Calculated properties

crystal	space group	functional	result
Fe14CoNi	Cmmm, #65	r2SCAN	calculated band gap 0.00 eV
Magnéli phase Ti5O9	-	r2SCAN+U	distance to the next valence band of its spin 0.08 eV
Sr3Te2S	P-3m1, #164	r2SCAN+rVV10	bulk modulus 41 GPa
ZrIn2Al	I-4m2	r2SCAN	electrons per atom (filled shells, Zr 4d) 3.3; band centre from the Fermi level (filled shells, Zr 4d) -1.67 eV; electrons per atom (filled shells, In 5s) 1.1; band centre from the Fermi level (filled shells, In 5s) -5.55 eV; electrons per atom (filled shells, In 5p) 2.0; band centre from the Fermi level (filled shells, In 5p) -3.24 eV
NaYCoWO6	P2_1, #4	r2SCAN+U	bulk over shear modulus 2.19; longitudinal sound speed 5.98 km/s; transverse sound speed 3.18 km/s; mean sound speed 3.56 km/s; Debye temperature 469 K; minimum lattice thermal conductivity 1.3 W/(m K)
Pd2PtGa	P4/mbm, #127	r2SCAN	permittivity at 633 nm (ε1) -3.1; permittivity at 633 nm (ε2) 26
AuTa2F12	P-1, #2	r2SCAN+rVV10	elastic constant (C45) -2.0 GPa; elastic constant (C46) -2.4 GPa; elastic constant (C56) -2.0 GPa
BaPaTaS6	P-31c, #163	HSE06	calculated band gap 2.44 eV
Sc3Ni4Sn2Si2	Immm, #71	r2SCAN	shear modulus 77.3 GPa; Young's modulus 192 GPa; Poisson ratio 0.24; density 6.30 g/cm³; hydrostatic bulk modulus 125 GPa; universal anisotropy index 0.16
TiTa5C6	C2/m, #12	r2SCAN	formation energy -0.77 eV/atom
Rb4PaU3S12	Im-3m, #229	r2SCAN+rVV10	energy above hull 1 meV/atom; cohesive energy 4.93 eV/atom; density 4.94 g/cm³; formation energy with spin-orbit coupling -1.689 eV/atom
Y2Pd3	Immm, #71	r2SCAN	interband ε2 (3 eV) 11; interband ε2 (5 eV) 7.9
Ni2Zn3	R-3m	r2SCAN	interband ε2 (0.5 eV) 54; interband ε2 (0.75 eV) 44; interband ε2 (1 eV) 36; interband ε2 (1.25 eV) 26; interband ε2 (1.5 eV) 18; interband ε2 (2 eV) 13
(H3O)Na3(UO2)2(SeO3)4·H2O	P-1, #2	r2SCAN+rVV10	volume 13.2 Å³/atom
CsBa2Ti2F11	I-4m2, #119	r2SCAN+U	electron mass (in the ab plane) 29 m_e
ZnPdCl6	P-31c	r2SCAN+rVV10	electron density of states mass 11 m_e; effective density of conduction states at 300 K 9.6e+20 per cm³; distance to the next conduction band 0.00 eV; hole mass 4.6 m_e; hole density of states mass 12 m_e; effective density of valence states at 300 K 1e+21 per cm³